Simulation summary

Compound & System & Functional & H-Cl distance at the transition state (a bond that the reaction forms) [Å] & Ta-O distance at the transition state (a bond that the reaction forms) [Å] & O-H distance at the transition state (a bond that the reaction breaks) [Å] & Ta-Cl distance at the transition state (a bond that the reaction breaks) [Å] \\
\hline
hydroxylated α-Al$_2$O$_3$(0001), with 15.3 bridging OH per nm² & reaction O-TaCl4* + H2O → O-TaCl3(OH)* + HCl (co-reactant's ligand exchange; following O-H* + TaCl5 → O-TaCl4* + HCl; the grafted Ta is bonded to one O and two OH of the surface), 1.37 nm² supercell & r2SCAN+rVV10 & 1.86 & 2.22 & 1.02 & 3.38 \\